With r²SCAN, we obtain for hexagonal Al$_2$La$_2$I [No. 194] a formation energy of -0.9 eV/atom.

Calculations on MgIr5Be2B2 [Cmmm] with r²SCAN yield a density of 14.25 g/cm³, a cohesive energy of 6.22 eV/atom and a states at Fermi level of 0.32 per eV per atom.

With r2SCAN+rVV10, we obtain for tetragonal GaKTe$_2$ [No. 140] a density of 4.80 g/cm³ and a cohesive energy of 3.08 eV/atom.

Calculations on triclinic KGe$_3$AsSe$_5$ [No. 1] with HSE yield a calculated least direct gap of 1.92 eV.

With HSEsol, we obtain for rhombohedral BiNaCsF$_7$ [No. 160] a calculated band gap of 4.6 eV.

Calculations on triclinic Mn$_3$SBr$_2$Cl$_3$ [No. 1] with r2SCAN+rVV10 yield a formation energy of -1.3 eV/atom.

Calculations on rhombohedral Ni$_6$Co$_{11}$Th$_2$ [No. 166] with r²SCAN yield a formation energy of -0.1 eV/atom.

Calculations on monoclinic La$_7$K$_4$Cl$_{25}$ [No. 6] with HSEsol yield a formation energy of -2.6 eV/atom.

Calculations on monoclinic Sr$_2$MnP$_3$O$_{11}$ [No. 14] with r2SCAN+U yield a calculated least direct gap of 1.50 eV.

With HSEsol, we obtain for monoclinic NbCsCl$_6$ [No. 15] a calculated band gap of 3.5 eV.

With r2SCANh, we obtain for orthorhombic Cu$_2$Li$_4$Se$_3$ [No. 71] a magnetic moment of 0.0 μB/atom.

Calculations on monoclinic Be$_2$RbCN$_3$ [No. 15] with r2SCAN+rVV10 yield a formation energy of -0.8 eV/atom.